{"formula": "S migration at Ru(0001) (toward the bulk)", "case": "θ = 1.7 S atoms nm⁻², penetration from the preferred surface site to the preferred site 2.15–4.3 Å deep", "xc": "rev-vdW-DF2 + harmonic transition-state theory", "remark": "not checked against measurements; the saddle leads to a state with a displaced host atom", "log₁₀(k/s⁻¹) at 200 °C": -60.4, "log₁₀(k/s⁻¹) at 300 °C": -47.7, "log₁₀(k/s⁻¹) at 400 °C": -38.8}